Calculated properties

Calculations on Sc3Co2Al [Fd-3m] with r²SCAN yield a net moment of 0.00 μB per atom.

Calculations on Na2SrGeSb2(PO4)6 [C2/m] with r²SCAN yield a net moment of 0.00 μB per atom.

Calculations on Sr4As2S [I-42d] with r²SCAN+rVV10 yield a net moment of 0.00 μB per atom.

Calculations on Sc5Pt9Si7 [P-6] with r²SCAN yield a net moment of 0.00 μB per atom.